First-principles data

When the reaction Ru(tmm)(CO)3 → Ru(tmm)(CO)2* + CO* (Ru(tmm)(CO)3 = tricarbonyl(trimethylenemethane)ruthenium) at a full inhibitor layer of trichloro(propyl)silane (bound by Si(nPr)Cl3 → SiC3H7Cl2* + Cl*; 1.7 per nm²) on clean TiN(100) (1.78 nm² periodic slab model) is calculated with rev-vdW-DF2//r²SCAN+rVV10 (remark: not checked against measurements), the reaction energy with the products still adsorbed, referenced to the separated reactants is -0.31 eV.